- Ag$_{3}$CuCs$_{4}$O$_{4}$ (space group Fmm2): DFT (r2SCAN) Hill-averaged shear modulus G$_{H}$ 9.39 GPa, Young's modulus (Voigt–Reuss–Hill average) 25.06 GPa, enthalpy of mixing ΔH$_{mix}$ from the I4/mmm end members CsAgO and CsCuO -0.315 meV atom⁻¹, Poisson's ratio (Voigt–Reuss–Hill average) 0.334, polycrystalline longitudinal sound velocity 2.710 km/s, aggregate shear-wave velocity V$_{S}$ 1.352 km/s